Simulation summary

When tin on the aluminum site in AlV<sub>3</sub>Zr<sub>2</sub> in R-3m (1 in 4) is calculated with HSE06, the density of states within about 0.4 eV of the Fermi level is 1.122 states/eV per atom.
We ran PBEsol on a neutral Li vacancy in LiZr3 in I4/mmm (32-atom cell, Zr-rich) and found that its defect formation energy is 2.30 eV.
When Fe<sub>2</sub>CeP<sub>2</sub> in I4/mmm is calculated with mBEEF, the density of states within about 0.2 eV of the Fermi level is 0.648 states/eV per atom.
We ran optPBE-vdW on the (101) surface plane of WHf<sub>2</sub>Si<sub>2</sub> in P4/mbm (13.0 Å film) and found that its work function is 4.01 eV.
When Hg<sub>2</sub>SeTe in P3m1 is calculated with PBEsol, the volume is 31.8 Å³/atom.
When the neutral gold vacancy in Au<sub>4</sub>Sc in C2/m (30-atom cell) is calculated with HISS (remark: doubtful: the average over energy may be far from the value at the Fermi level itself, and can even change the other way), the density of states within about 0.4 eV of the Fermi level is 0.256 states/eV per atom.
When the (100) surface plane of AgTi<sub>3</sub> in P4/nmm (7.2 Å film) is calculated with r2SCAN, the mean distance to the nearest neighbour is 2.779 Å, the distance between the film's outermost nuclei is 5.648 Å and the shortest distance between two atoms is 2.649 Å.
When neutral silver on the tantalum site in AgCo<sub>4</sub>Ta in F-43m (24-atom cell) is calculated with PBEsol, the density of states within about 0.4 eV of the Fermi level is 1.300 states/eV per atom, the spin polarisation near the Fermi level is -51.61 %, the net spin moment of the cell is 17.45 μB and the largest spin moment on one atom is 1.246 μB.
When the (001) surface plane of Rb<sub>2</sub>Te<sub>5</sub> in C2/m (5.1 Å film) is calculated with LDA, the ionization energy is 3.56 eV.
When aluminum on the germanium site in α-ThSi2-type lanthanum digermanide (1 in 20) is calculated with HSE06, the substitution energy is -0.08 eV.
When an ultrathin sheet of TaHf<sub>2</sub>S<sub>4</sub>Se<sub>2</sub> in C2/m (4 layers) is calculated with rVV10, the density of states within about 0.2 eV of the Fermi level is 0.360 states/eV per atom.
We ran optB86b-vdW on Ta substituting for W in WTi2SiC4 in P3m1 (1 in 4) (remark: doubtful: it includes the strain energy of another functional's geometry) and found that its substitution energy is -1.31 eV.